Q: What does DFT-LDA give for CuAl5 in P-3m1 (-1.5% uniaxial strain along [0001])?
A: The near-Fermi-level density of states (DOS, window half-width ≈ 0.4 eV) is 0.361 states/eV per atom.

Task: estimate the GGA-PBE result for LaIr₃GeSi in P6/mmm ((0001)-plane biaxial strain: -1.5%) (remark: doubtful).
Answer: near-Fermi-level density of states (DOS, window half-width ≈ 0.4 eV) 0.297 states/eV per atom

Q: What does GGA-PBEsol give for HfZr2N3 in P-3m1 (+1.2% uniaxial strain along [11-20])?
A: The near-Fermi-level density of states (DOS, window half-width ≈ 0.4 eV) is 0.320 states/eV per atom, the E_strained − E_unstrained is 1.746 meV per atom and the applied uniaxial stress (σ > 0 for tension) is 4.269 GPa.

Q: What does WC give for SiSe₂ in Pa3̄?
A: The near-Fermi-level density of states (DOS, window half-width ≈ 0.4 eV) is 0.417 states/eV per atom.

Task: estimate the GGA-PBEsol result for AgCu₂Al in Imm2 (uniaxial [001] strain of -2.4%).
Answer: near-Fermi-level density of states (DOS, window half-width ≈ 0.4 eV) 0.292 states/eV per atom and applied uniaxial stress (σ > 0 for tension) -0.890 GPa

Task: estimate the GGA-PBEsol result for TiNb7N8 in P2/m.
Answer: near-Fermi-level density of states (DOS, window half-width ≈ 0.4 eV) 0.412 states/eV per atom

Task: estimate the r²SCAN result for RuIr₃O₈ in C2/m (shear strain of +1.5% between the [001] and [100] directions).
Answer: near-Fermi-level density of states (DOS, window half-width ≈ 0.4 eV) 0.458 states/eV per atom, E_strained − E_unstrained 1.651 meV per atom and shear stress 3.367 GPa

Task: estimate the GGA-PBE result for Ta5NbN6 in Cm.
Answer: near-Fermi-level density of states (DOS, window half-width ≈ 0.4 eV) 0.117 states/eV per atom

Task: estimate the DFT-LDA result for Hf₆C₅N in P3̄m1.
Answer: near-Fermi-level density of states (DOS, window half-width ≈ 0.4 eV) 0.155 states/eV per atom

Task: estimate the GGA-PBE result for TiTaNbCo₉ in Amm2 (uniaxial strain ∥ [100]: +2%, transverse dimensions constant) (remark: doubtful).
Answer: near-Fermi-level density of states (DOS, window half-width ≈ 0.4 eV) 1.026 states/eV per atom, spin polarization near the Fermi level -53.44 %, max. atomic spin moment ms 0.916 μ_B and E_strained − E_unstrained 1.267 meV per atom

Q: What does GGA-PBEsol give for NbSSe in P6̄m2 (P6̄m2 ordered phase, 5% dissimilar pairs) (remark: doubtful)?
A: The near-Fermi-level density of states (DOS, window half-width ≈ 0.4 eV) is 0.696 states/eV per atom.

Q: What does DFT-LDA give for TaNbCN in R3̄m (R3̄m ordered phase, 12% dissimilar pairs)?
A: The near-Fermi-level density of states (DOS, window half-width ≈ 0.4 eV) is 0.307 states/eV per atom.

Q: What does GGA-PBEsol give for NbMoGe₂Si₂ in Pm ((001)-plane biaxial strain: +1.5%)?
A: The near-Fermi-level density of states (DOS, window half-width ≈ 0.4 eV) is 0.351 states/eV per atom.

Q: What does DFT-LDA give for LaThW₂B₈ in Amm2 ((001)-plane biaxial strain: +1.5%)?
A: The near-Fermi-level density of states (DOS, window half-width ≈ 0.4 eV) is 0.260 states/eV per atom.

Task: estimate the GGA-PBEsol result for ordered PtGe₀.₃₇₅Si₀.₆₂₅ in Cm (at the lattice parameters of Ni₈Ge₃Si₅).
Answer: near-Fermi-level density of states (DOS, window half-width ≈ 0.4 eV) 0.206 states/eV per atom

Q: What does GGA-PBE give for ordered WGe₀.₂Si₁.₈ in Fmm2 ((001)-plane biaxial strain: -3%)?
A: The near-Fermi-level density of states (DOS, window half-width ≈ 0.4 eV) is 0.165 states/eV per atom, the E_strained − E_unstrained is 41.08 meV per atom and the mean biaxial stress (tension positive) is -16.33 GPa.

Task: estimate the PBE+D3(BJ) result for Mo3ReS8 in Pmm2 (+1% biaxial strain in the (010) plane).
Answer: near-Fermi-level density of states (DOS, window half-width ≈ 0.4 eV) 0.252 states/eV per atom, E_strained − E_unstrained 2.315 meV per atom and mean biaxial stress (tension positive) 2.179 GPa

Q: What does PBE+D3(BJ) give for W₃VS₈ in P6̄m2 ((0001)-plane biaxial strain: -1.5%)?
A: The near-Fermi-level density of states (DOS, window half-width ≈ 0.4 eV) is 0.171 states/eV per atom, the spin polarization near the Fermi level is -17.51 %, the max. atomic spin moment ms is 0.663 μ_B, the E_strained − E_unstrained is 7.357 meV per atom and the mean biaxial stress (tension positive) is -4.512 GPa.

Task: estimate the GGA-PBE result for TiTaW₂ in P3̄m1 (uniaxial [112̄0] strain of -1%).
Answer: near-Fermi-level density of states (DOS, window half-width ≈ 0.4 eV) 0.991 states/eV per atom

Task: estimate the r2SCAN+rVV10 result for WTe₃O₁₂ in Pm (at the lattice parameters of WMo₃O₁₂) (remark: doubtful).
Answer: near-Fermi-level density of states (DOS, window half-width ≈ 0.4 eV) 0.152 states/eV per atom

Q: What does SCAN give for Mo₄AlSe₈ in F4̄3m (initially of Imm2 symmetry) (remark: doubtful: the cell's symmetry or starting geometry may have kept it from a lower structure)?
A: The near-Fermi-level density of states (DOS, window half-width ≈ 0.4 eV) is 0.355 states/eV per atom, the spin polarization near the Fermi level is -43.79 %, the max. atomic spin moment ms is 0.237 μ_B and the total energy with respect to the F4̄3m structure is 0.00 meV per atom.

Q: What does GGA-PBE give for Ru₂Ni₂Cu₃Al₇ in P4mm?
A: The near-Fermi-level density of states (DOS, window half-width ≈ 0.4 eV) is 0.301 states/eV per atom.

Q: What does GGA-PBEsol give for ZrTi₃V₂N₆ in Pmm2 ((001)-plane biaxial strain: -0.8%)?
A: The near-Fermi-level density of states (DOS, window half-width ≈ 0.4 eV) is 0.562 states/eV per atom, the E_strained − E_unstrained is 2.251 meV per atom and the mean biaxial stress (tension positive) is -4.732 GPa.

Task: estimate the rSCAN result for Sc₂NbVAl₄Sb₄ in C222.
Answer: near-Fermi-level density of states (DOS, window half-width ≈ 0.4 eV) 0.495 states/eV per atom